Calculated properties

HSE gives neutral Sb_P (site 3 of 3) in Ga8P3As2Sb3 in P3m1 (vs. pure elements, 48 atoms/cell) (remark: doubtful: it includes the strain energy of another functional's geometry) a defect formation energy of 0.45 eV. r²SCAN predicts that the (11-20) surface of Sc2N in P63mc (8.0 Å film) has a density of electronic states g(E) within roughly 0.2 eV on either side of the Fermi level of 0.902 states/eV per atom. MACE-MPA-0 (machine-learned potential) gives ScHf2Si2 in P4/mbm a lowest optical-branch frequency at the BZ center (negative for an imaginary mode) of 83.02 cm-1. r²SCAN predicts that neutral V_Ta in Ba3Ta2TiO9 in P-3m1 (45-atom host supercell) has a density of electronic states g(E) within roughly 0.4 eV on either side of the Fermi level of 0.150 states/eV per atom. HISS predicts that boron substituting for zinc in barium copper zinc oxide (Ba2CuZnO4) in P4/mmm (1 in every 4 substituted) has a density of electronic states g(E) within roughly 0.4 eV on either side of the Fermi level of 0.064 states/eV per atom. rev-vdW-DF2 gives Sb_Sn (4-fold site) in MgIr2Sn2 in P2/c (1 out of 12) (remark: doubtful: it includes the strain energy of another functional's geometry) an energy of substitution of 0.28 eV. r²SCAN predicts that Sb_Se in W3VS7Se in P3m1 (1 out of 4) (remark: doubtful: the run may have ended in a false, metastable or unconverged electronic or spin state) has a spin polarization near EF of -29.59 % and a net spin magnetization integrated over the cell of 4.408 μB. r²SCAN predicts that the (1 0 0) facet of AuCu2Zn in I4/mmm (t_film = 5.6 Å) has a density of electronic states g(E) within roughly 0.2 eV on either side of the Fermi level of 0.304 states/eV per atom. HSE gives the (0 0 1) facet of alpha-NaSbS2 (t_film = 5.7 Å) a surface energy per unit area of 0.14 J/m2. GGA-PBEsol predicts that the (1 0 0) facet of Co8Pt3 in C2/m (t_film = 3.9 Å) has an E_vac − EF of 4.84 eV. r²SCAN gives Na2BeGeSe4 in I-4 a single-crystal elastic constant C11 of 74.14 GPa, a single-crystal elastic constant C12 of 26.05 GPa, a single-crystal elastic constant C13 of 28.66 GPa, a single-crystal elastic constant C33 of 31.60 GPa and a single-crystal elastic constant C44 of 21.15 GPa. GGA-PBEsol gives neutral Cd_Te (next to 4 Cd) in Cd3ZnSe2Te2 in Pmm2 (vs. pure elements, 32 atoms/cell) a defect formation energy of 2.38 eV.